DFT (r2SCAN) gives the 180° domain wall on (010) in polar orthorhombic (Pca21) HfO2 (with the tetragonal pattern kept and the polar layers shifted by half a cell, at -1% biaxial strain across the polar axis) (remark: not checked against measurements) a domain wall formation energy (DWE) of 409.1 mJ/m², a domain-wall migration barrier for a one-step shift of the whole wall, with O staying in its cation tetrahedron of 97.5 mJ/m² and a polarisation change across the wall, with oxygen remaining in its cation tetrahedron of 110.9 μC cm⁻².
DFT (r2SCAN) gives the 180° polarization domain wall on the (010) plane of orthorhombic ZrO2 (space group No. 29, Pca2_1) (tetragonal pattern, in-register polar layers, +2% biaxial strain perpendicular to the polar axis) (remark: not checked against measurements) a domain wall formation energy (DWE) of 210.8 mJ/m² and a polarisation change across the wall, with oxygen remaining in its cation tetrahedron of 84.7 μC cm⁻².